Computed values

Crystal, Symmetry, System, Theory, Remark, Result
orthorhombic Al₃Ga₂As₃Sb₂, Imm2, "(100) face, film 4.1 angstroms in thickness", LDA, -, ionization energy 5.05 eV
tetragonal Y₅GeTe₄, I4/m, "(001) face, film 9.0 angstroms in thickness", PET-OMAD-S (machine-learned potential), -, surface energy 0.51 J/m²
Ag3Sn, Imm2, "(100) surface, 7.8 Å film", LDA, -, density of states within about 0.2 eV of the Fermi level 0.344 states/eV per atom
orthorhombic AlZnCu₂Te₄, Fmm2, -, HSE06, -, density of states within about 0.4 eV of the Fermi level 0.314 states/eV per atom
Pb₄S₂TeSe, -, two-dimensional structure, r²SCAN, doubtful, ionization energy 4.42 eV
monoclinic Mo₃WSe₅Te₃, Pm, "V_Mo⁰ (site 2 of 3), 24-atom cell, chemical potentials of the pure elements", vdW-DF-cx, doubtful: it includes the strain energy of another functional's geometry, formation energy 3.81 eV
orthorhombic MnZrP, Pnma, "(010) face, film 5.4 angstroms in thickness", HSE12, -, calculated band gap 0.00 eV
Ti3AlN2, P63/mmc, "neutral Ti vacancy (6-fold site), 48-atom cell, from the pure elements", r²SCAN, -, formation energy 3.63 eV